Simulation summary

Cd₅MgSe₂Te₄ (P3m1), Br dopant on a Te site (site 3 of 4), 1 out of 12 | r²SCAN | lattice constant a 4.552 Å | lattice constant c 22.20 Å | mean distance from the doped site to its 4 nearest neighbours 2.991 Å | change in volume per atom 1.153 %
Na2PdH4 (I4/mmm), Fe substituting for Pd, 1 in 4 | r²SCAN | lattice constant a 5.290 Å | mean distance from the doped site to its 4 nearest neighbours 1.608 Å